Simulation summary

Task: estimate the HSE06 result for I incorporated on the As sublattice in luzonite Ga3AlAs4 (ordered alloy).
Answer: d_min(I–Al), q = +2 2.76 angstrom, Δr(I) from the lattice site, q = +2 0.01 angstrom, d_min(I–Al), q = 0 2.71 angstrom and Δr(I) from the lattice site, q = 0 0.11 angstrom

Task: estimate the DD-RSH-CAM result for I incorporated on the Sb sublattice in AlSb (space group F-43m).
Answer: d_min(I–Al), q = 0 2.86 angstrom, Δr(I) from the lattice site, q = 0 0.12 angstrom, d_min(I–Al), q = -2 2.62 angstrom and Δr(I) from the lattice site, q = -2 1.55 angstrom